{"compound": "monoclinic BaAuBiSe₃", "space_group": "P2₁/m, #11", "system": "(100) face, thickness t = 8.4 Å", "method": "r²SCAN", "remark": "doubtful: it includes the strain energy of another functional's geometry", "surface energy per unit area [J m⁻²]": 0.41}
{"compound": "hexagonal Y₂NiGe₃", "space_group": "P6/mmm, #191", "system": "neutral Ge-on-Ni antisite defect (Ge_Ni), supercell of 24 atoms", "method": "HISS", "density of states within about 0.4 eV of the Fermi energy [states/eV per atom]": 0.264}